Calculated properties

- Zr3PdPtNiAl3 (P-6): TPSS average DOS within approximately ±0.4 eV of the Fermi level 0.512 states/eV per atom
- CoOsF6 (R-3): CHGNet 0.3.0 (machine-learned potential) (remark: without LO-TO splitting) ω_max(Γ) 540 cm⁻¹
- Ga (Cmcm), (010) slab, 8.0 Å slab: GGA-PBEsol electron work function 4.41 eV; vs experiment: Ga (Cmce): work function = 4.26 eV
- CaMgO4 (P21/c): r2SCAN+rVV10 (remark: doubtful: it includes the strain energy of another functional's geometry) ΔH_f -2.07 eV/atom